Simulation summary

Q: What does DFT-r2SCAN give for LiBH$_3$ in C2/m, no. 12 (window: 1500 3000)?
A: The frequency of the most intense IR-active phonon from 1500 to 3000 cm⁻¹ is 2318 cm⁻¹, the integrated molar absorption coefficient of the strongest IR line from 1500 to 3000 cm⁻¹ is 410 km/mol per formula unit, the total IR intensity per unit volume between 1500 and 3000 cm⁻¹ is 29.33 km/mol per Å³, the strength of the most intense infrared absorption line from 1500 to 3000 cm⁻¹, normalised to the whole-spectrum total is 20 % and the ω$_{max}$(Γ) without LO-TO splitting is 2358 cm⁻¹.